Compound  Space group  Theory  Calculated electronic band gap [eV]
Li₂CrOsO₆  P2₁/c  hybrid DFT (HSE06)  0.90